DFT results

KGaSe2 in I4/mcm was studied in r2SCAN (remark: without LO-TO splitting), where its top zone-centre optical mode equals 276 cm-1.

L12 Pt3In in Pm-3m was studied in r2SCAN, where its E_f equals -0.43 eV atom⁻¹.

Within PBEsol, Mg3Rh4Al in P4/mmm is found to have a bulk elastic modulus of 143 GPa.

Cu3AsSe3S in R3m (P = 1 GPa) was studied in r2SCAN, where its lowest optical phonon frequency at Γ (imaginary shown as negative) equals 63.03 cm-1.

Within PBEsol, K3H2F in P-3m1 is found to have a polycrystalline shear modulus in the Voigt-Reuss-Hill approximation of 13.45 GPa, an E_VRH of 33.02 GPa, an elastic constant C11 of 37.66 GPa, an elastic constant C12 of 10.49 GPa and an elastic constant C13 of 12.59 GPa.

Within MS1, NaMgVO4 in Cmcm is found to have a computed bandgap of 3.96 eV.

Within HSE06, NaAuO2 in C2/m (remark: doubtful: it includes the strain energy of another functional's geometry) is found to have an E_f of -0.74 eV atom⁻¹.

In2Al3N4Sb in R3m was studied in SevenNet-l3i5 (machine-learned potential) (remark: doubtful: it relaxed to a cell whose proportions differ from the given one's by over 8%), where its bulk elastic modulus equals 96 GPa.

Within MACE-MPA-0 (machine-learned potential), Zr4AgGa in I422 (-2.4% uniaxial deformation along [100], cell otherwise fixed) is found to have a strain energy Es of 3.971 meV/atom and a stress along the uniaxial loading direction (positive for tension) of -2.520 GPa.

Co6ZnGaPb4 in P6/mmm was studied in r2SCAN (remark: doubtful: the cell isn't fully relaxed), where its E_f equals 0.29 eV atom⁻¹.

Within PET-MAD-S 1.6 (machine-learned potential), IrIn2 in P-62m is found to have a mean atomic volume of 19.3 A^3/atom.

PdPtGeSi in Pmc2_1 was studied in HSE06 (remark: doubtful: it includes the strain energy of another functional's geometry), where its E_f equals -0.63 eV atom⁻¹.

Zn5CdS4Te2 in Cm was studied in Stillinger-Weber (force field), where its transverse wave speed cT in a polycrystalline solid equals 2.613 km/s and its Debye temperature from elastic wave velocities equals 304.2 K.

Ba2SrMn2O8 in R-3m was studied in HSE06, where its net magnetization equals 0.31 μB/atom.

NiAg2 in I4/mmm was studied in BEEF-vdW, where its mean atomic volume equals 15.9 A^3/atom.

BaMg2S3 in Immm was studied in PBEsol (remark: without LO-TO splitting), where its top zone-centre optical mode equals 344 cm-1.

Mn2CoSn in F-43m (+2.4% [111] uniaxial strain) was studied in HSE06 (remark: without LO-TO splitting), where its top zone-centre optical mode equals 238 cm-1.

InHfF5 in Imm2 was studied in HSE06, where its computed smallest direct gap equals 4.737 eV.

Hf2Cr3Mn in R-3m (+1.2% [11-20] uniaxial strain) was studied in PBEsol, where its mean atomic volume equals 14.2 A^3/atom.

Cd3SnSeTe3 in R3m was studied in PBEsol, where its mean atomic volume equals 34.6 A^3/atom.

Ge5Si in P3m1 (-0.8% [0001] uniaxial strain) was studied in GFN1-xTB (tight binding), where its mean atomic volume equals 23.9 A^3/atom.

LiCuInAlSe4 in I-4 was studied in PBEsol (remark: doubtful), where its total (electronic + ionic) dielectric constant equals 10.1.

HfZrS3Te in Cm (biaxially strained by -1.5% in the (100) plane) was studied in rVV10, where its density of states within about 0.2 eV of the Fermi energy equals 0.143 states/eV per atom, its strain energy Es equals 4.559 meV/atom and its avg. in-plane stress (+ = tension) equals -1.872 GPa.

Cs4Li4PoTe3 in I4mm was studied in r2SCAN, where its lowest optical phonon frequency at Γ (imaginary shown as negative) equals 45.72 cm-1.

Within SevenNet-0 (machine-learned potential), TaVC in P31m is found to have a mean atomic volume of 12.7 A^3/atom.

Within r2SCAN, La3CuSnSe7 in P63 (-1.2% biaxial strain in the (0001) plane) is found to have a lowest optical phonon frequency at Γ (imaginary shown as negative) of 35.45 cm-1, an ε∞ (isotropic average) of 7.942 and a n∞ (orientational average) of 2.818.

KBaBi in F-43m was studied in PBEsol, where its bulk elastic modulus equals 19 GPa.

Within r2SCAN, AgInSTe in I2_12_12_1 (remark: without LO-TO splitting) is found to have a top zone-centre optical mode of 290 cm-1.

Within HSE06+D3(BJ), WTiMoS6 in P3m1 is found to have a density of states within about 0.2 eV of the Fermi energy of 0.113 states/eV per atom.

CdCo2P2 in I4/mmm was studied in optB88-vdW, where its mean atomic volume equals 13.7 A^3/atom.

Sb2SSeTe in P21/m (+2% biaxial strain in the (010) plane) was studied in r²SCAN+rVV10, where its computed bandgap equals 0.40 eV.

When Mg2SiO4 (forsterite, olivine, Pnma) is measured, the band gap is 8.8 eV (approximate). Within LDA, Mg2SiO4 in Cmc21 is found to have a computed bandgap of 4.82 eV.